Computed values

crystal & space group & theory & remark & energy of formation [eV per atom] \\
\hline
ZrTeClI & R3m & DFT-LDA & - & -1.07 \\
SnTi2Se6 & C2/m & vdW-DF-cx & doubtful: it includes the strain energy of another functional's geometry & -0.88 \\
Ti$_{2}$FeF$_{9}$ & P$\bar{3}$m1 & r²SCAN & doubtful & -3.33 \\
Sr8RuPtO12 & R-3 & r²SCAN & - & -2.57 \\